Calculated properties

rev-vdW-DF2 gives an ordered monolayer of the phosphonic acid C6H7O3P (R-PO(OH)2 → RPO3H* + ½ H2, R = phenyl) on (111) face of bare iridium (4.49 molecules per square nanometre, with 2 in the computational cell) (remark: not checked against measurements) a bare-surface work function Φ$_0$ of 5.79 eV.